Computed values

[r2SCAN+rVV10] NaH5TeO6 [P1]: ρ_calc = 3.65 g/cm³, energy above the lowest-energy combination of other phases = 6 meV per atom, cohesive energy (E_coh) = 3.72 eV per atom